{"compound": "melanothallite (Cu₂OCl₂)", "system": "S_Cl center, 25% S doping", "method": "vdW-DF3-opt1", "density of states within about 0.4 eV of the Fermi level [states/eV per atom]": 0.575}
{"compound": "Cu₂Au₃", "space_group": "Immm", "method": "DFT-r2SCAN", "computed band gap [eV]": 0.00}
{"compound": "PtCuCaGe₂", "space_group": "I-4m2", "system": "Hf_Ca center, 1 in every 5 substituted", "method": "r2SCAN+D3(BJ)-ATM", "density of states within about 0.4 eV of the Fermi level [states/eV per atom]": 0.403}
{"compound": "MnTaTi₂", "space_group": "P4/mmm", "system": "(110) facet, thickness t = 16.8 Å", "method": "DFT-HSE06", "computed band gap [eV]": 0.00}
{"compound": "MnV₃O₈", "space_group": "C2", "method": "BEEF-vdW", "remark": "not the ground state", "density of states within about 0.4 eV of the Fermi level [states/eV per atom]": 0.363, "spin polarisation near the Fermi level [%]": 22.87, "largest spin moment on one atom [μB]": 4.068}
{"compound": "RhScSi₃", "space_group": "Cmmm", "system": "(100) facet, thickness t = 5.9 Å", "method": "HSE12s", "computed band gap [eV]": 0.00}
{"compound": "TiMo3S2Te6", "space_group": "Pm", "system": "Bi substituting for Mo (next to 2 S and 4 Te), 1 in 6", "method": "r2SCAN+rVV10", "density of states within about 0.4 eV of the Fermi level [states/eV per atom]": 0.555}
{"compound": "ordered PbSe₀.₇₅Te₀.₂₅", "space_group": "P4/mmm", "system": "(110) facet, thickness t = 12.4 Å", "method": "DFT-HSE06", "computed smallest direct gap [eV]": 1.403}
{"compound": "CoPd2", "space_group": "I4/mmm", "method": "DFT-r2SCAN", "lattice constant a [Å]": 2.707, "lattice constant c [Å]": 11.29, "density [g/cm³]": 10.91, "mean distance to the nearest neighbour [Å]": 2.615, "shortest distance between two atoms [Å]": 2.615}
{"compound": "ZnLiRbSe₂", "space_group": "I-4m2", "system": "V_Zn⁰ center, 25-atom host supercell, chemical potentials taken from the elemental phases", "method": "DFT (LDA)", "remark": "doubtful: it includes the strain energy of another functional's geometry", "formation energy [eV]": 3.24}
{"compound": "Al₂Ga₅InN₈", "space_group": "P-42m", "system": "V_Al⁰ center (site 2 of 2), 32-atom host supercell, chemical potentials taken from the elemental phases", "method": "MACE-MPA-0 (machine-learned potential)", "formation energy [eV]": 8.25}
{"compound": "BaRuIrGe2", "space_group": "I-4m2", "method": "TASK", "density of states within about 0.2 eV of the Fermi level [states/eV per atom]": 0.369}
{"compound": "chalcopyrite zinc tin arsenide", "system": "Si_Zn center, 1 in every 10 substituted", "method": "r2SCAN+rVV10", "remark": "doubtful: it includes the strain energy of another functional's geometry", "substitution energy [eV]": 1.94}
{"compound": "WSi₃O₈", "space_group": "C222", "method": "RPA@r2SCAN", "remark": "doubtful: it includes the strain energy of another functional's geometry", "formation energy [eV per atom]": -2.36}
{"compound": "Mn4GeS8", "system": "(001) film, about 14 Å thick (on the ordered crystal's own axes)", "method": "PBEsol+DMFT", "largest lasting moment of a d shell in the paramagnet [μB]": 2.228, "largest instantaneous moment of a d shell [μB]": 2.763}
{"compound": "AsSe₂", "space_group": "C2/m", "system": "freestanding sheet, 3-layer", "method": "HSE06+D3", "cleavage energy [J/m²]": 0.28}
{"compound": "ZrPbO4", "space_group": "I41/a", "method": "DFT-HSE06", "computed smallest direct gap [eV]": 3.151}
{"compound": "Cs2ScAgF6", "space_group": "Fm-3m", "system": "neutral Ag-on-Sc antisite, 40-atom cell, from the pure elements", "method": "DFT (LDA)", "remark": "doubtful: it includes the strain energy of another functional's geometry", "formation energy [eV]": 11.04}
{"compound": "BeCd2Zn5Te8", "space_group": "R3m", "method": "PBE0+SOC", "computed widest gap near the Fermi level [eV]": 2.228, "computed gap between filled and empty levels [eV]": 2.228}
{"compound": "ZnRhY", "space_group": "P-62m", "system": "(10-10) facet, thickness t = 6.1 Å", "method": "r2SCAN+rVV10", "surface energy [J/m²]": 1.69}
{"compound": "Ca6Zn5Ga", "space_group": "Cmmm", "system": "(010) surface, 15.3 Å film", "method": "DFT-HSE06", "remark": "doubtful: it includes the strain energy of another functional's geometry", "surface energy [J/m²]": 0.68}
{"compound": "Sc3Rh2In3", "space_group": "P-62m", "method": "DFT-PBEsol", "formation energy [eV per atom]": -0.70}
{"compound": "RbLiBr2", "space_group": "Immm", "system": "(001) surface, 7.7 Å film", "method": "optB88-vdW", "ionization potential [eV]": 6.28}
{"compound": "In₂ZnLaMg", "space_group": "I-4m2", "system": "V_Zn⁰ center, 25-atom host supercell, chemical potentials taken from the elemental phases", "method": "DFT-HSE06", "remark": "doubtful: it includes the strain energy of another functional's geometry", "formation energy [eV]": 1.50}
{"compound": "tetragonal zircon BiVO4", "space_group": "I41/amd", "system": "Hf substituting for V, 25% Hf", "method": "PBE0", "computed widest gap near the Fermi level [eV]": 3.137, "computed gap between filled and empty levels [eV]": 0.000}
{"compound": "Ti4TaRu", "space_group": "C2/m", "system": "Zr substituting for Ti (next to 1 Ru), 1 in 24", "method": "rev-vdW-DF2", "remark": "doubtful: it includes the strain energy of another functional's geometry", "substitution energy [eV]": 0.42}
{"compound": "NiMgN", "space_group": "P4₂/mmc", "method": "OFR2", "density of states within about 0.4 eV of the Fermi level [states/eV per atom]": 0.603}
{"compound": "tetragonal platinum monosulfide", "system": "Sc_Pt center, 1 in every 16 substituted", "method": "DFT-r2SCAN", "substitution energy [eV]": -2.39}
{"compound": "Pt₄MoNb", "space_group": "Pmmm", "method": "WC", "remark": "doubtful: it includes the strain energy of another functional's geometry", "formation energy [eV per atom]": -0.57}
{"compound": "ordered In₂S₁.₅Se₁.₅", "space_group": "Pm", "system": "freestanding sheet, 1L", "method": "r2SCAN+D3(BJ)", "formation energy [eV per atom]": -0.66}
{"compound": "Ni₄PtFeMn₄", "space_group": "P4/m", "system": "(110) facet, thickness t = 14.1 Å", "method": "DFT-PBEsol", "work function [eV]": 3.99}
{"compound": "AlSc₂N", "space_group": "P6₃/mmc", "system": "In_Al center, 1 in every 8 substituted", "method": "DFT (LDA)", "density of states within about 0.4 eV of the Fermi level [states/eV per atom]": 0.587}